Calculated properties

| Crystal | Symmetry | System | Functional | Result |
|---|---|---|---|---|
| HZO (HfZrO4) | Pc, no. 7 | Si–N complex (Si_Hf–N_O), polar orthorhombic phase, Hf and Zr in alternate (001) planes, charge +3, at a 3-fold site of O, C1 symmetry | HSE06 at r2SCAN's lattice | mean distance from N to 2 O neighbours (for the defect's N) 1.436 Å; mean distance from Si to 2 O neighbours (for the defect's Si) 1.697 Å |
| c-indium oxide | - | Zn–N complex (Zn_In–N_O), charge +3, C1 symmetry | PBEsol at r2SCAN's lattice | mean distance from N to 2 O neighbours (for the defect's N) 1.339 Å |